DFT results

compound; space group; case; method; remark; result
beta-silicon nitride; -; interstitial N, overall spin moment 1 μB when the defect charge is 0, 0 μB when it is -1, metastable arrangement when it is -1; HISS; such values missed their lab check; "emission width at 0 K (electron capture at charge 0) 0.72 eV; emission width at 0 K (hole capture at charge -1) 0.73 eV"
monoclinic HfO2; P21/c; interstitial Mo, net spin 1 μB at charge +3 and 2 μB at charge +2, in a metastable form at charge +3; r²SCAN; "the host also self-traps holes; such values missed their lab check"; emission width at 0 K (hole capture at charge +2) 0.50 eV
4H-silicon carbide; P63mc, #186; Pd at the Si position, Si(h) site, total magnetization 2 μ_B (q = 0) and 3 μ_B (q = -1); r²SCAN; such values missed their lab check; "emission width at 0 K (electron capture at charge 0) 0.35 eV; emission width at 0 K (hole capture at charge -1) 0.32 eV"
beta-Ga2O3; C2/m; vacancy of O next to interstitial H, on the O site with 3 Ga neighbours at a mean 1.91 Å, net spin 1 μB at charge +2 and 0 μB at charge +1, in a metastable form at charge +1; HSE06; "one charge is never the lowest (negative U); the pair isn't bound at some charges; such values missed their lab check"; emission width at 0 K (electron capture at charge +2) 0.48 eV
hexagonal gallium nitride; -; Re at the Ga position, net magnetization 0 μB (q = +4), 1 μB (q = +3); HISS; "an unsure charge correction; such values missed their lab check"; emission width at 0 K (electron capture at charge +4) 0.46 eV
silicon-I; -; Au–C complex (Au_{Si}–C_{Si}), net magnetization 0 μB (q = +1), 1 μB (q = 0); HSE06; such values missed their lab check; "emission width at 0 K (electron capture at charge +1) 0.11 eV; emission width at 0 K (hole capture at charge 0) 0.10 eV"
alpha-quartz SiO2; P3221; S on O's site, net spin 1 μB at charge +1 and 0 μB at charge 0; r²SCAN; such values missed their lab check; emission width at 0 K (electron capture at charge +1) 0.63 eV
germanium-I; -; substitutional Ag dopant, net magnetization 1 μB (q = -2), 0 μB (q = -3); DD-r2SCAN; "one charge would lose its carrier to a band; such values missed their lab check"; emission width at 0 K (hole capture at charge -3) 0.06 eV
wurtzite AlN; P63mc; Y on Al's site next to a vacancy of Al, net spin 2 μB at charge -1 and 1 μB at charge -2, in a metastable form at charge -2; HSE06; such values missed their lab check; emission width at 0 K (hole capture at charge -2) 0.45 eV